First-principles data

1. omega-phase Ti, substitutional Rh (Rh_Ti) (11-fold site), on 1 of 36 sublattice sites: WC (remark: doubtful: it includes the strain energy of another functional's geometry) energy of substitution -1.16 eV
2. ScBi4SbTe9 [Cm], Pb substituting for Bi (site 3 of 4), 1 in 12: r2SCAN+rVV10+SOC (remark: doubtful: it includes the strain energy of another functional's geometry) energy of substitution -0.05 eV
3. MgZnSe2 [No. 26], P substituting for Se (P_Se) (site 2 of 2), on 1 of 16 sublattice sites: PET-OMat-S (machine-learned potential) energy of substitution 1.80 eV
4. Al5PAsSb3 [R3m], Si substituting for Al (next to 3 P and 1 Sb), 1 in 20: DFT (LDA) (remark: doubtful: it includes the strain energy of another functional's geometry) energy of substitution 1.73 eV
5. Sr2GeO4 [No. 14], S substituting for O (S_O) (site 1 of 4), on 1 of 16 sublattice sites: DFT (r2SCAN) energy of substitution 2.70 eV
6. CsHSe [No. 160], Te substituting for Se (Te_Se), on 1 of 16 sublattice sites: DFT (LDA) (remark: doubtful: it includes the strain energy of another functional's geometry) energy of substitution 0.55 eV
7. L10 VIr [No. 123], Ru substituting for vanadium (Ru_V), on 1 of 16 sublattice sites: SevenNet-0 (machine-learned potential) energy of substitution 0.46 eV
8. Rb2PdO2 [Cmc21], Cs substituting for Rb (4-fold site), 1 in 12: DFT (r2SCAN) energy of substitution 0.24 eV
9. A15 Cr3Si, Nb substituting for Si (Nb_Si), on 1 of 8 sublattice sites: SCAN (remark: doubtful: it includes the strain energy of another functional's geometry) energy of substitution 3.27 eV
10. ZrTi2TaN4 [No. 10], F substituting for N (F_N) (next to 2 Ta, 3 Ti and 1 Zr), on 1 of 16 sublattice sites: DFT (r2SCAN) energy of substitution -0.33 eV
11. Y2CuGa [P4/mmm], Li substituting for Ga, 1 in 8: AM05 (remark: doubtful: it includes the strain energy of another functional's geometry) energy of substitution 1.26 eV
12. FeAl5 [No. 140], Hg substituting for Al (Hg_Al) (2-fold site), on 1 of 40 sublattice sites: r2SCAN+SOC energy of substitution 0.99 eV